Compound  Symmetry  System  Theory  Remark  Atomic p spin population ρ_p (PAW sphere) [electrons]
o-HfO₂  No. 29  F(O), charge 0, spin 1/2, on the O site with 3 Hf at a mean 2.10 Å, about C1 symmetry, nucleus: O with 3 Hf at 2.03 to 2.17 Å, 2.17 Å from the atom with the most spin  HSE06  this charge is never the stable one; the electron may be partly the host's own  0.021
alpha-quartz SiO₂  -  v(O)-C(Si), charge +1, spin 1/2, about C1 symmetry, nucleus: O with 2 Si at 1.61 to 1.62 Å, 1.62 Å from the atom with the most spin  HSE06  this charge is never the stable one  0.057
alpha-Al₂O₃  No. 167  v(O)-Si(Al), charge 0, spin 1/2, about C1 symmetry, nucleus: O with 4 Al at 1.83 to 2.02 Å, 4.35 Å from the atom with the most spin  HSE06  this charge is never the stable one  0.035